Simulation summary

BiTa6O10(AsO4)5 in P-4 by G0W0@r2SCAN -> calculated Eg^QP (G₀W₀) 3.46 eV
chalcostibite CuSbS2 in Pnma, (001) surface by r2SCAN+rVV10 -> E_vac − E_VBM 4.40 eV [experiment: CuSbS2 (Pnma): ionisation energy = 4.98 eV (XPS)]